Relaxed structures from a DFT study of randomly placed Mo atoms on Rh sites in Rh (Fm-3m); 2.9 per 100 lattice sites

They can include metastable forms, forms that only their symmetry keeps from distorting, and reference structures, such as a clean host or a free molecule. Many lattices were held, and may come from another functional. Learned potentials proposed many of the starting structures, and made any amorphous part.

A periodic cell (6 Mo and 202 Rh atoms), relaxed in PBEsol with the lattice free:
208
Lattice="3.7817 -9.4446 9.4498 3.7793 -7.5606 -11.3436 13.2259 5.6654 0.0027" pbc="T T T"
Rh 5.713 -7.555 -9.463
Rh 9.454 -3.783 -9.452
Rh 13.233 -3.788 -9.453
Rh 15.117 -1.897 -9.451
Rh 7.554 -5.673 -9.449
Rh 11.347 -5.662 -9.448
Rh 16.986 -3.787 -9.44
Rh 5.663 -9.446 -7.571
Rh 9.447 -9.448 -7.571
Rh 3.768 -7.563 -7.55
Rh 7.562 -7.576 -7.567
Rh 11.353 -7.563 -7.552
Rh 5.685 -5.675 -7.576
Rh 9.45 -5.675 -7.563
Rh 13.234 -5.672 -7.572
Rh 16.998 -5.678 -7.575
Rh 7.56 -3.773 -7.551
Rh 11.341 -3.782 -7.564
Rh 15.116 -3.803 -7.575
Rh 13.227 -1.893 -7.558
Rh 15.113 -0.007 -7.558
Rh 5.684 -11.342 -5.66
Rh 9.448 -11.34 -5.676
Rh 7.559 -9.449 -5.676
Rh 11.359 -9.449 -5.659
Rh 5.667 -7.564 -5.676
Rh 9.449 -7.564 -5.677
Rh 13.233 -7.558 -5.67
Rh 17.005 -7.557 -5.678
Rh 3.776 -5.681 -5.678
Rh 7.554 -5.655 -5.658
Rh 11.322 -5.674 -5.659
Rh 15.117 -5.669 -5.667
Rh 5.663 -3.781 -5.668
Rh 9.451 -3.785 -5.674
Rh 13.228 -3.783 -5.676
Rh 7.574 -1.903 -5.7
Rh 11.336 -1.891 -5.668
Rh 13.231 -0.001 -5.658
Rh 15.115 1.875 -5.661
Rh 16.992 -3.784 -5.649
Rh 15.114 -1.868 -5.645
Rh 9.449 -13.227 -3.784
Rh 7.565 -11.339 -3.787
Rh 11.325 -11.325 -3.781
Rh 15.121 -11.341 -3.778
Rh 5.684 -9.465 -3.785
Rh 13.23 -9.454 -3.778
Rh 17.007 -9.45 -3.781
Rh 9.45 -9.448 -3.788
Rh 7.56 -7.564 -3.789
Rh 11.341 -7.562 -3.779
Rh 15.114 -7.563 -3.787
Rh 18.892 -7.563 -3.779
Rh 3.776 -7.548 -3.78
Rh 5.672 -5.668 -3.781
Rh 9.446 -5.675 -3.78
Rh 13.227 -5.671 -3.785
Rh 17.007 -5.676 -3.782
Rh 3.777 -3.781 -3.781
Rh 7.554 -3.775 -3.777
Rh 11.324 -3.801 -3.785
Rh 15.116 -3.783 -3.78
Rh 5.682 -1.872 -3.766
Rh 9.448 -1.892 -3.784
Rh 13.235 -1.886 -3.786
Rh 7.57 0.01 -3.788
Rh 11.334 -0.003 -3.776
Mo 15.109 -0.009 -3.786
Rh 13.234 1.878 -3.774
Rh 9.443 -15.119 -1.891
Rh 7.54 -13.203 -1.89
Rh 11.34 -13.223 -1.895
Rh 15.138 -13.214 -1.901
Rh 5.664 -11.334 -1.89
Rh 9.446 -11.341 -1.893
Rh 13.228 -11.343 -1.893
Rh 17.015 -11.337 -1.893
Rh 15.114 -9.451 -1.894
Rh 18.897 -9.453 -1.885
Rh 7.562 -9.449 -1.891
Rh 11.336 -9.446 -1.886
Rh 5.672 -7.557 -1.893
Rh 9.454 -7.565 -1.89
Rh 13.228 -7.559 -1.89
Rh 17.004 -7.564 -1.889
Rh 3.772 -5.685 -1.913
Rh 7.574 -5.692 -1.895
Rh 11.341 -5.671 -1.891
Rh 15.117 -5.668 -1.893
Rh 1.901 -3.776 -1.899
Rh 5.667 -3.769 -1.885
Rh 9.445 -3.78 -1.888
Rh 13.236 -3.784 -1.894
Rh 17.009 -3.78 -1.892
Mo 3.768 -1.949 -1.926
Rh 7.573 -1.89 -1.898
Rh 11.349 -1.928 -1.906
Rh 15.11 -1.877 -1.898
Rh 5.655 -0.013 -1.884
Rh 9.438 0.006 -1.885
Rh 13.214 -0.018 -1.897
Rh 11.341 1.883 -1.893
Rh 13.21 3.779 -1.898
Rh 7.549 -15.105 0.001
Rh 9.445 -13.223 -0.002
Rh 7.558 -11.333 0.003
Rh 11.338 -11.343 -0.001
Rh 15.104 -11.307 0.014
Rh 9.451 -9.453 0.001
Rh 17.008 -9.451 0.004
Rh 5.669 -9.442 -0.009
Rh 13.219 -9.445 -0.003
Rh 7.565 -7.565 -0.002
Rh 11.341 -7.557 0
Rh 15.115 -7.559 -0.005
Rh 18.891 -7.558 0.012
Rh 3.783 -7.548 -0.007
Rh 5.686 -5.666 0.012
Rh 9.455 -5.669 -0.003
Rh 13.231 -5.669 0.001
Rh 17.008 -5.673 -0.004
Rh 3.772 -3.763 -0.006
Rh 7.565 -3.789 0
Rh 11.341 -3.779 -0.002
Rh 15.12 -3.795 0.009
Rh 1.939 -1.862 0.013
Rh 5.617 -1.882 -0.003
Rh 9.436 -1.889 0.001
Rh 13.227 -1.892 -0.001
Rh 0.005 -0.006 0.002
Rh 7.552 0.002 -0.002
Rh 11.313 0.002 0.025
Rh 15.112 0 0.002
Mo 3.784 0.096 0
Rh 5.689 1.891 0.004
Rh 9.442 1.89 0.001
Rh 13.206 1.873 0.005
Rh 11.346 3.764 0.007
Rh 7.561 -13.227 1.895
Rh 5.668 -11.315 1.878
Rh 9.445 -11.339 1.894
Rh 13.231 -11.339 1.886
Rh 7.564 -9.444 1.892
Rh 11.336 -9.444 1.892
Rh 15.1 -9.442 1.879
Rh 5.669 -7.558 1.884
Rh 9.457 -7.559 1.891
Rh 13.224 -7.555 1.893
Rh 17.01 -7.561 1.89
Rh 3.775 -5.684 1.898
Rh 7.577 -5.682 1.886
Rh 11.342 -5.667 1.893
Rh 15.117 -5.672 1.888
Rh 1.892 -3.767 1.877
Rh 5.66 -3.772 1.884
Rh 9.452 -3.777 1.89
Rh 13.23 -3.778 1.892
Rh 17.008 -3.779 1.887
Mo 3.775 -1.936 1.93
Rh 7.554 -1.917 1.913
Rh 11.33 -1.894 1.887
Rh 15.13 -1.906 1.884
Rh 5.649 -0.015 1.88
Rh 9.444 0.009 1.892
Rh 13.201 -0.012 1.885
Mo 11.357 1.893 1.915
Rh 7.56 -11.334 3.78
Rh 5.673 -9.451 3.783
Rh 9.45 -9.445 3.785
Rh 13.236 -9.442 3.778
Rh 3.785 -7.555 3.782
Rh 11.339 -7.557 3.781
Rh 15.132 -7.558 3.763
Rh 7.547 -7.546 3.756
Rh 5.669 -5.666 3.78
Rh 9.454 -5.669 3.781
Rh 13.228 -5.67 3.786
Rh 16.993 -5.673 3.763
Rh 3.771 -3.771 3.769
Rh 7.56 -3.783 3.783
Rh 11.34 -3.763 3.767
Rh 15.111 -3.78 3.78
Rh 9.45 -1.89 3.787
Rh 13.225 -1.885 3.778
Rh 11.335 0.009 3.774
Rh 15.114 -0.002 3.78
Rh 5.669 -11.331 5.677
Rh 7.564 -9.46 5.68
Rh 5.681 -7.56 5.671
Rh 9.459 -7.561 5.684
Rh 13.225 -7.559 5.68
Rh 3.784 -5.682 5.681
Rh 7.56 -5.656 5.657
Rh 11.339 -5.681 5.683
Rh 15.104 -5.651 5.674
Rh 9.451 -3.786 5.674
Rh 13.224 -3.781 5.672
Rh 16.998 -3.778 5.652
Rh 11.34 -1.911 5.684
Rh 15.112 -1.883 5.664
Mo 11.342 -7.542 7.545
Rh 15.14 -3.744 7.548
Rh 5.695 -9.461 7.573
Rh 7.563 -7.563 7.57
Rh 3.776 -7.542 7.566
Rh 9.458 -5.676 7.563
Rh 13.221 -5.682 7.564

A periodic cell (6 Mo and 202 Rh atoms), relaxed in PBEsol with the lattice free:
208
Lattice="3.7829 -7.5586 -11.3414 -11.3381 3.7837 -7.5603 7.5576 11.3396 -3.7843" pbc="T T T"
Rh -1.904 3.8 -20.795
Rh 0.003 5.673 -20.793
Rh -5.682 -1.872 -18.904
Rh -3.774 0.003 -18.901
Rh -1.898 1.896 -18.892
Rh -3.779 3.781 -18.9
Rh 0.008 3.78 -18.911
Rh -1.883 5.67 -18.906
Rh 1.877 5.686 -18.872
Rh -0.001 7.567 -18.902
Rh -5.668 -3.778 -17.012
Rh -7.559 -1.888 -17.01
Rh -3.777 -1.891 -17.009
Rh -5.668 0.003 -17.009
Rh -1.906 0.002 -16.989
Rh -3.776 1.893 -17.011
Rh 0.001 1.891 -17.021
Rh 3.785 1.892 -17.014
Rh -1.882 3.781 -17.019
Rh 1.892 3.781 -17.013
Rh 5.666 3.782 -17.018
Rh -3.782 5.674 -17.018
Rh 0 5.674 -17.012
Rh 3.785 5.677 -17.013
Rh -1.906 7.566 -17.029
Rh 1.892 7.564 -17.016
Rh 0.001 9.458 -17.013
Rh 1.905 9.441 -15.154
Rh -3.774 -3.79 -15.133
Rh 0.006 -3.774 -15.122
Rh -5.667 -1.889 -15.121
Rh -1.889 -1.871 -15.099
Rh 1.895 -1.892 -15.128
Rh -7.573 0.005 -15.139
Rh -3.783 0.003 -15.122
Rh 0.021 0.001 -15.143
Rh 3.782 -0.001 -15.124
Rh -5.665 1.897 -15.129
Rh -1.886 1.89 -15.122
Rh 1.891 1.897 -15.125
Rh 5.673 1.894 -15.123
Rh -3.78 3.802 -15.143
Rh 0.003 3.783 -15.121
Rh 3.782 3.784 -15.124
Rh 7.561 3.784 -15.126
Rh -1.885 5.659 -15.143
Rh 1.887 5.687 -15.112
Rh 5.671 5.673 -15.122
Rh -3.774 7.564 -15.123
Rh -0.005 7.552 -15.113
Rh 3.77 7.565 -15.111
Rh -1.884 9.454 -15.126
Rh -0.013 -5.668 -13.217
Rh -1.873 -3.776 -13.25
Rh 1.896 -3.776 -13.236
Rh -3.777 -1.876 -13.222
Rh 0.006 -1.89 -13.229
Rh 3.786 -1.873 -13.22
Rh -9.441 0.006 -13.226
Rh -5.653 0.02 -13.24
Rh -1.898 0.001 -13.22
Rh 1.89 0.001 -13.236
Rh 5.673 0.001 -13.235
Rh -7.54 1.88 -13.23
Rh -3.779 1.885 -13.219
Rh 0.005 1.896 -13.234
Rh 3.782 1.894 -13.236
Rh 7.558 1.89 -13.227
Rh -5.667 3.784 -13.23
Rh -1.904 3.76 -13.249
Rh 1.891 3.784 -13.235
Rh 5.691 3.765 -13.232
Rh 9.447 3.782 -13.229
Rh -3.772 5.673 -13.232
Rh 0.006 5.684 -13.228
Rh 3.779 5.683 -13.239
Rh 7.556 5.671 -13.235
Rh -5.68 7.565 -13.246
Rh -1.889 7.572 -13.228
Mo 1.902 7.56 -13.249
Rh 5.667 7.562 -13.236
Rh -3.778 9.449 -13.225
Rh 0.009 9.447 -13.234
Rh -1.897 11.35 -13.227
Rh -9.458 1.912 -11.367
Rh -1.882 1.884 -11.357
Rh -5.682 5.675 -11.359
Rh 1.901 5.668 -11.352
Rh 1.885 9.44 -11.354
Mo -1.901 9.491 -11.391
Rh 1.894 -5.672 -11.346
Rh 0.017 -3.794 -11.342
Rh 3.782 -3.776 -11.344
Rh -1.901 -1.876 -11.337
Rh 1.892 -1.89 -11.344
Rh 5.675 -1.89 -11.341
Rh -7.559 0.001 -11.341
Mo -3.772 -0.001 -11.345
Rh 0.006 0.003 -11.341
Rh 3.781 0 -11.345
Rh -5.665 1.876 -11.341
Rh 1.891 1.894 -11.342
Rh 5.668 1.891 -11.346
Rh -7.578 3.798 -11.345
Rh -3.781 3.787 -11.341
Rh 0.02 3.801 -11.338
Rh 3.783 3.783 -11.349
Rh 7.56 3.779 -11.34
Rh -1.889 5.672 -11.335
Rh 5.669 5.672 -11.345
Rh 9.444 5.675 -11.345
Rh 3.763 7.549 -11.342
Rh -3.737 7.577 -11.332
Rh -0.023 7.571 -11.34
Rh 7.555 7.565 -11.349
Rh -5.664 9.45 -11.336
Rh -3.778 11.336 -11.337
Rh -0.005 11.344 -11.327
Rh -1.894 13.234 -11.341
Rh 1.892 -3.779 -9.453
Rh -3.784 -1.884 -9.452
Rh -0.003 -1.903 -9.472
Rh 3.778 -1.885 -9.451
Rh -1.884 0.017 -9.46
Rh 1.886 0.003 -9.451
Rh 5.667 -0.001 -9.451
Rh -3.795 1.89 -9.474
Rh -0.004 1.894 -9.453
Rh 3.798 1.883 -9.47
Rh -1.889 3.784 -9.452
Rh 5.669 3.781 -9.458
Rh -3.777 5.674 -9.455
Rh 0.004 5.7 -9.472
Rh 3.774 5.667 -9.454
Rh 7.558 5.674 -9.451
Rh -5.666 7.563 -9.458
Rh 1.889 7.569 -9.454
Rh -3.747 9.446 -9.467
Rh -0.032 9.44 -9.466
Rh 3.755 9.439 -9.461
Rh -7.555 9.452 -9.451
Rh -1.888 11.335 -9.463
Rh 0.009 13.229 -9.463
Rh -5.672 0.002 -9.448
Rh -7.556 1.887 -9.446
Rh 1.909 3.744 -9.433
Rh -9.448 3.782 -9.449
Rh -5.686 3.753 -9.444
Rh -7.54 5.673 -9.435
Mo -1.905 7.518 -9.392
Rh 5.684 7.567 -9.44
Rh 1.902 11.372 -9.45
Rh -1.873 -1.9 -7.563
Rh 1.89 -1.885 -7.562
Rh -3.787 0.009 -7.565
Rh 3.781 -0.001 -7.56
Mo -5.644 1.909 -7.559
Rh -1.879 1.894 -7.554
Rh 5.668 1.891 -7.563
Rh -7.551 3.768 -7.56
Rh -0.005 3.772 -7.554
Rh 3.778 3.781 -7.562
Rh -5.669 5.674 -7.565
Rh -1.869 5.689 -7.563
Rh 1.886 5.668 -7.565
Rh 5.653 5.666 -7.58
Rh -3.776 7.564 -7.576
Rh 0 7.562 -7.57
Rh 3.78 7.559 -7.566
Rh 7.559 7.564 -7.562
Rh -1.887 9.442 -7.574
Rh 5.669 9.456 -7.565
Rh -0.005 11.339 -7.566
Rh 3.784 11.342 -7.566
Rh 0.01 0.009 -7.536
Rh 1.88 1.889 -7.549
Rh -3.79 3.782 -7.55
Rh 1.898 9.433 -7.536
Rh 0.001 -1.889 -5.672
Rh -1.886 0.009 -5.674
Rh 1.88 0.016 -5.677
Rh -3.783 1.894 -5.681
Mo -0.007 1.896 -5.671
Rh 3.781 1.893 -5.675
Rh -5.666 3.776 -5.679
Rh -1.888 3.759 -5.652
Rh 1.879 3.773 -5.675
Rh -3.801 5.688 -5.674
Rh 0.004 5.668 -5.667
Rh 3.8 5.684 -5.669
Rh -1.888 7.56 -5.672
Rh 1.91 7.555 -5.65
Rh 5.673 7.56 -5.672
Rh 7.557 9.438 -5.66
Rh 3.783 9.455 -5.675
Rh 5.674 11.343 -5.68
Rh 0.001 0.012 -3.791
Rh -5.666 1.891 -3.778
Rh -1.863 1.89 -3.768
Rh 1.883 1.891 -3.79
Rh 0.007 3.771 -3.788
Rh 3.782 3.78 -3.782
Rh 1.892 5.67 -3.785
Rh 3.786 7.561 -3.778
Rh 5.65 9.47 -3.782
Rh 7.555 11.339 -3.785
Rh 0.005 1.893 -1.887
Rh 1.892 3.781 -1.891

A periodic cell (6 Mo and 202 Rh atoms), relaxed in PBEsol with the lattice free:
208
Lattice="0.0003 7.5559 11.3369 -0.0001 -11.3343 7.558 15.1238 0.0003 0.0003" pbc="T T T"
Rh 3.78 0.002 0.01
Rh 7.562 0 0.001
Rh 11.339 -0.003 0.004
Mo 3.823 -1.894 1.842
Rh -0.001 -1.892 1.912
Rh 7.564 -1.887 1.894
Rh 11.352 -1.892 1.901
Rh 1.898 -0.033 1.898
Rh 5.666 -0.005 1.895
Rh 9.453 -0.005 1.89
Rh 13.235 -0.01 1.898
Rh 5.7 -5.661 3.778
Rh 3.771 -3.75 3.771
Rh 7.563 -3.777 3.78
Rh 11.354 -3.77 3.778
Rh 15.121 -3.773 3.779
Mo 1.839 -1.89 3.828
Rh 5.662 -1.89 3.772
Rh 9.45 -1.888 3.782
Mo 13.234 -1.894 3.777
Rh 3.768 -0.031 3.766
Rh 7.564 0 3.779
Rh 11.354 -0.01 3.781
Rh 15.122 -0.007 3.778
Rh 1.909 1.897 3.778
Rh 5.7 1.884 3.778
Rh 9.44 1.904 3.777
Rh 13.199 1.895 3.779
Rh 1.9 -7.566 5.672
Rh 5.672 -7.558 5.667
Rh 9.436 -7.558 5.686
Rh 13.235 -7.554 5.671
Rh 0 -5.663 5.669
Rh 3.781 -5.677 5.687
Rh 7.562 -5.662 5.669
Rh 11.341 -5.665 5.668
Rh 1.893 -3.782 5.659
Rh 5.668 -3.77 5.667
Rh 9.458 -3.778 5.665
Rh 13.231 -3.75 5.681
Rh 3.771 -1.888 5.662
Rh 7.58 -1.889 5.682
Rh 11.351 -1.887 5.659
Rh 15.121 -1.888 5.653
Rh 1.893 0.005 5.658
Rh 5.669 -0.005 5.668
Rh 9.457 0.002 5.669
Rh 13.232 -0.007 5.664
Rh 0 1.889 5.665
Rh 3.783 1.903 5.681
Rh 7.561 1.885 5.67
Rh 11.342 1.887 5.672
Rh 9.453 3.78 5.669
Rh 13.235 3.778 5.668
Rh 1.889 -9.457 7.535
Rh 5.685 -5.667 7.54
Rh 3.789 -0.001 7.548
Rh 5.684 -9.448 7.578
Rh 9.454 -9.448 7.557
Rh 13.22 -9.432 7.56
Rh 0.005 -7.557 7.555
Rh 3.783 -7.562 7.562
Rh 7.562 -7.555 7.559
Rh 11.336 -7.557 7.554
Rh 1.887 -5.664 7.59
Rh 9.454 -5.663 7.559
Rh 13.221 -5.683 7.551
Rh 0.001 -3.777 7.56
Rh 3.782 -3.782 7.557
Rh 7.565 -3.783 7.559
Rh 11.34 -3.778 7.558
Rh 1.907 -1.878 7.561
Rh 5.687 -1.894 7.572
Rh 9.44 -1.891 7.578
Rh 13.222 -1.887 7.584
Rh 7.561 0.004 7.554
Rh 11.342 0.001 7.557
Rh 15.12 0.002 7.558
Rh 1.885 1.891 7.585
Rh 5.673 1.894 7.552
Rh 9.453 1.893 7.556
Rh 13.238 1.907 7.569
Rh 0.002 3.785 7.555
Rh 3.784 3.786 7.56
Rh 7.566 3.776 7.557
Rh 11.335 3.776 7.557
Rh 3.78 -9.445 9.445
Rh 7.581 -9.428 9.445
Rh 11.338 -9.449 9.445
Rh 15.111 -9.437 9.446
Rh 5.671 -7.557 9.444
Rh 9.454 -7.552 9.445
Rh 7.557 -5.668 9.45
Rh 11.344 -5.673 9.45
Rh 5.67 -3.786 9.449
Rh 13.235 -3.796 9.431
Rh -0.001 -1.893 9.446
Rh 3.787 -1.895 9.449
Rh 7.565 -1.892 9.446
Rh 11.333 -1.889 9.446
Rh 1.906 -0.003 9.433
Rh 5.677 0.004 9.444
Rh 9.438 0.007 9.431
Rh 13.232 -0.002 9.437
Rh 3.791 1.873 9.429
Rh 11.342 1.889 9.448
Rh 13.23 3.79 9.438
Rh 3.783 5.669 9.44
Rh 7.578 5.668 9.438
Rh 15.108 5.673 9.433
Rh 1.891 -7.553 9.461
Rh 13.235 -7.556 9.451
Rh 0.008 -5.669 9.46
Rh 3.778 -5.669 9.461
Rh 1.89 -3.785 9.463
Rh 9.455 -3.783 9.454
Rh 7.561 1.894 9.45
Rh 15.119 1.892 9.452
Rh 1.889 3.78 9.451
Rh 5.674 3.774 9.451
Rh 9.454 3.77 9.451
Rh 11.332 5.669 9.454
Rh 0.008 -7.556 11.34
Rh 3.776 -7.555 11.339
Rh 7.557 -7.554 11.341
Rh 11.342 -7.556 11.341
Mo 1.891 -5.683 11.327
Rh 5.671 -5.673 11.34
Rh 9.452 -5.674 11.335
Rh 13.232 -5.662 11.341
Rh 0.006 -3.785 11.342
Rh 3.775 -3.786 11.341
Rh 7.558 -3.778 11.338
Rh 11.347 -3.777 11.339
Rh 1.889 -1.886 11.327
Rh 5.7 -1.876 11.317
Rh 9.456 -1.892 11.332
Rh 13.205 -1.866 11.333
Rh 3.78 -0.003 11.337
Rh 7.57 0.002 11.335
Rh 11.346 0.004 11.345
Rh 15.114 -0.007 11.343
Rh 1.889 1.891 11.309
Rh 5.669 1.886 11.341
Rh 9.457 1.887 11.338
Rh 13.235 1.864 11.332
Rh -0.001 3.78 11.343
Rh 3.784 3.774 11.344
Rh 7.56 3.777 11.338
Rh 11.342 3.776 11.343
Rh 1.916 5.654 11.339
Rh 5.663 5.669 11.343
Rh 9.434 5.667 11.318
Rh 13.222 5.664 11.317
Rh 0.003 7.548 11.34
Rh 1.889 -7.545 13.218
Rh 5.672 -7.547 13.229
Rh 0.012 -5.662 13.219
Rh 3.775 -5.667 13.22
Rh 7.56 -5.665 13.225
Rh 11.342 -5.661 13.23
Rh 1.902 -3.791 13.226
Rh 5.669 -3.777 13.226
Rh 9.438 -3.791 13.225
Rh 13.236 -3.782 13.227
Rh 0.001 -1.886 13.223
Rh 3.768 -1.891 13.232
Rh 7.564 -1.89 13.227
Rh 11.35 -1.878 13.226
Rh 1.889 -0.007 13.234
Rh 5.67 -0.001 13.223
Rh 9.454 -0.005 13.225
Mo 13.239 0.013 13.222
Rh 3.776 1.885 13.229
Rh 7.584 1.873 13.221
Rh 11.349 1.882 13.223
Rh 15.104 1.872 13.228
Rh 1.914 3.819 13.238
Rh 5.662 3.777 13.229
Rh 9.438 3.794 13.227
Rh 13.236 3.789 13.231
Rh 1.889 -5.668 15.128
Rh 5.702 -5.678 15.141
Rh 9.458 -5.664 15.116
Rh 13.2 -5.674 15.127
Rh 0.01 -3.764 15.108
Rh 3.773 -3.769 15.114
Rh 7.559 -3.776 15.116
Rh 11.345 -3.768 15.113
Mo 1.888 -1.874 15.128
Rh 5.671 -1.886 15.11
Rh 9.454 -1.883 15.116
Rh 13.237 -1.882 15.101
Rh 3.773 0.001 15.111
Rh 7.562 -0.003 15.117
Rh 11.351 -0.001 15.107
Rh 15.122 0.005 15.114
Rh 1.906 1.879 15.113
Rh 9.442 1.871 15.123
Rh 13.202 1.873 15.113
Rh 1.89 -3.768 16.992
Rh 5.669 -3.774 17.005
Rh 9.453 -3.768 17.001
Rh 13.233 -3.783 17.023
Rh 0.007 -1.89 16.995
Rh 3.779 -1.876 16.975
Rh 7.554 -1.894 17.006
Rh 11.346 -1.886 17.001
